Computed values

4H-SiC (P63mc), vacancy of Si next to interstitial H, 4H polytype, charge -1, spin 1, on the hexagonal site of Si, about C3v symmetry, nucleus: C with 1 H at 1.10 Å and 3 Si at 1.86 Å, 3.31 Å from the atom with the most spin
functional: DFT-HSE06
A<sub>iso</sub>(¹³C): -5.84 MHz
¹³C anisotropic hyperfine parameter b (A∥ = a + 2b): -0.10 MHz
site spin magnetisation (Voronoi-cell integration): 0.006 electrons
s contribution to the site's PAW-sphere spin magnetisation: -0.001 electrons
p-projected spin magnetization within the atom's PAW sphere: 0.003 electrons